PBEsol+U run on Ti2CO2 (I-4m2, no. 119), As(C) center, site fraction 1/5 (remark: doubtful) finished: net spin moment of the cell = 0.343 μB, largest spin moment on one atom = 0.026 μB
MS2 run on PbO, Al substituting for Pb in a sheet, 25% Al finished: net spin moment of the cell = 1 μB, largest spin moment on one atom = 0.157 μB
PBEsol run on pyrite-type CdS2 (Pa-3), Cl substituting for S, 6.25% Cl (remark: doubtful) finished: net spin moment of the cell = 0.408 μB, largest spin moment on one atom = 0.198 μB
LDA run on SnSi6C7 (R3m, no. 160), B(C) center (site 2 of 7), B doping level: 4.76% (remark: doubtful) finished: net spin moment of the cell = 0.118 μB, largest spin moment on one atom = 0.024 μB
HSE06+D3(BJ) run on InSe, Zn(In) center in a sheet, site fraction 1/24 finished: net spin moment of the cell = 1 μB, largest spin moment on one atom = 0.175 μB
r2SCAN run on Sr2H3I (P-3m1, no. 164), V(I)^{0} center, 24-atom simulation cell finished: net spin moment of the cell = 1 μB, largest spin moment on one atom = 0.018 μB
PBEsol run on Hf3ZrO8 (P-4m2), neutral Hf vacancy (site 2 of 2), 48-atom cell finished: net spin moment of the cell = 4 μB, largest spin moment on one atom = 0.577 μB
PBEsol run on LiI (P63mc), Se substituting for I, 1 in 18 finished: net spin moment of the cell = 1 μB, largest spin moment on one atom = 0.308 μB